compound & symmetry & theory & calculated minimum direct band gap [eV] & calculated Eg^SOC [eV] \\
\hline
Mg2CdZn2S5 & I-4m2 & HSE06 & 3.38 & 3.36 \\